Calculated properties

Tl2IrBr2Cl4 in C2/m; r²SCAN+rVV10; net magnetization 0.050 T; DOS spin polarization at E_F -98 %